First-principles data

r²SCAN predicts that the (100) surface of NbSiAs (P4/nmm) (7.0 Å film) has a work function Φ of 4.5 eV. GGA-PBEsol predicts that MgZnSi$_{2}$O$_{6}$ (C2/c) has an ε$_{s}$ of 7. PBE+D4 gives C$_{\mathrm{N}}$ (site 4 of 6) in Al$_{3}$B$_{4}$N$_{6}$P (Imm2) (8.33% C doping) a density of states within about 0.4 eV of the Fermi energy of 0.096 states/eV per atom. r²SCAN gives O substituting for N (site 4 of 4) in WMo7N8 (P2/m) (12.5% O) a density of states within about 0.4 eV of the Fermi energy of 0.457 states/eV per atom. r²SCAN predicts that Mg$_{8}$As$_{4}$BrCl$_{3}$ (R$\bar{3}$m) has a computed VBM–CBM gap of 1.2 eV. GGA-PBE predicts that Mg$_{\mathrm{Al}}$ in ordered Ga$_{0.5}$Al$_{0.5}$N (Pmc2$_{1}$) (1 in every 8 substituted) has a lattice parameter a of 3.191 Å, a cell parameter along the b axis of 5.521 Å, a lattice parameter c of 5.164 Å, an average nearest-neighbor distance at the 4-coordinate dopant site of 2.057 Å and a relative change in volume per atom of 1.490 %. GGA-PBEsol gives Ge$_{3}$Si$_{2}$C(010) (Cm) (3.6-Å-thick slab) a computed VBM–CBM gap of 0.7 eV. PET-OMat-S (machine-learned potential) gives InGaAlAs3 (Pm) a Voigt–Reuss–Hill shear modulus of 32.86 GPa, an E$_{VRH}$ of 82.71 GPa, a maximum zone-centre phonon frequency ω$_{max}$ of the modelled cell of 341.9 cm⁻¹, a mixing energy relative to In$_{2}$AlAs$_{3}$ and Ga$_{2}$AlAs$_{3}$ in the Pm structure of 8.389 meV atom⁻¹, an isotropic Poisson ratio (VRH) of 0.259 and a theoretical Vickers hardness (H$_{v}$, empirical model) of 4.962 GPa. optB88-vdW predicts that tellurium(100) (Cmmm) (11.3-Å-thick slab) has a surface energy of 0.4 J/m². GGA-PBE predicts that rocksalt lead(II) telluride has a lattice parameter a of 6.567 Å, a density ρ of 7.854 g/cc, a mean distance to the closest neighbouring atom of 3.283 Å and an avg. distance from Te to its 6 NNs of 3.283 Å. As measured, PbTe (Fm-3m) has a = 6.45 Å (286 K) and a density of 8.16 g/cm³ (altaite, 293 K). GGA-PBE gives NbReSi (P-62m) a cell volume per atom of 15 Å3/atom. GGA-PBEsol predicts that zincblende Si$_{0.5}$Sn$_{0.5}$ has a cell volume per atom of 27 Å3/atom.